Computed values

Within HSE06 hybrid DFT, V_O near the interface of an amorphous Al2O3 layer on bixbyite In2O3(001) (1.1 Å into the amorphous Al2O3 from interface 2, at a site bonded to 3 Al + 1 In) (remark: one site in one model; one charge is only metastable; a nearby site is lower; a lower state of another sort isn't counted; not converged with the cell's size; a charge may be bound only by the small cell; a lower structure may be missing; this method missed its lab check) is found to have an ε(+2/+1) above EV of bixbyite In2O3 of 4.31 eV, a transition level below conduction band of bixbyite In2O3 (+2/+1) of -1.71 eV, a defect level (+2/+1) above EV of a-Al2O3 of 3.89 eV and an EC − Et (+2/+1, a-Al2O3) of 1.54 eV.